amorphous HfO$_{2}$ with 6.7×10¹⁴ OH/cm², reaction Hf(NMe2)4 → HfC8H24N4(H)* (in which the surface's O-H bond parts, with what it took from the surface in brackets; Hf(NMe2)4 = tetrakis(dimethylamido)hafnium) at a full inhibitor layer of isopropanol (bound by iPrOH + OH* → C3H7O* + H2O; 5.0 per nm²), less one molecule per cell,, in-plane cell area 1.19 nm², pressure of the gas 10 Pa by transition-state theory on optB88-vdW//r2SCAN+rVV10 (remark: not checked against measurements; one patch of a glass that a learned potential made; with estimated vibrations) => activation energy for reaction out of the adsorbed state from the Arrhenius equation at 250 °C 1.00 eV, log10 k$_{fwd}$ (k$_{fwd}$ in s⁻¹, adsorbed reactant) at 250 °C 0.3, lg(r$_{f}$ / s⁻¹) per site, reverse reaction excluded, T = 250 °C -9.0
bare ruthenium(0001), tricarbonyl(trimethylenemethane)ruthenium adsorbed on a full inhibitor layer of acetone (bound by acetone → C3H5O* + ½ H2; 4.4 per nm²), 1.57 nm² supercell by r2SCAN+rVV10 (remark: not checked against measurements; it binds more strongly between the inhibitors) => molecular ΔE$_{ads}$ (negative for binding) -0.72 eV
bare TiN(100), dicarbonyl(cyclopentadienyl)(ethyl)ruthenium adsorbed on a full inhibitor layer of aniline (bound by aniline → C6H6N* + ½ H2; 4.5 per nm²), 1.78 nm² cell by transition-state theory on optB88-vdW//r2SCAN+rVV10 (remark: not checked against measurements; with estimated vibrations) => decadic logarithm of the molecular desorption rate constant in s⁻¹ at 150 °C 12.1
amorphous SiO$_{2}$ with 4.1×10¹⁴ OH/cm², reaction O-H* + AlH3(NMe3) → O-AlH2(NMe3)* + H2 (AlH3(NMe3) = trihydrido(trimethylamine)aluminium) at a full inhibitor layer of (dimethylamino)trimethylsilane (bound by SiMe3(NMe2) + H* → SiC3H9* + C2H7N; 2.8 per nm²), less one molecule per cell,, 1.45 nm² supercell by r2SCAN+rVV10 (remark: not checked against measurements; one patch of a glass that a learned potential made; the slab has a lower form) => saddle-point energy relative to the isolated reactants 0.13 eV, activation barrier from the adsorbed state 0.76 eV, E$_{TS}$(inhibited) − E$_{TS}$(uninhibited), each at its best site 0.88 eV, reaction energy from the separated reactants to the adsorbed products -1.60 eV, ΔE, separated reactants → separated products -1.78 eV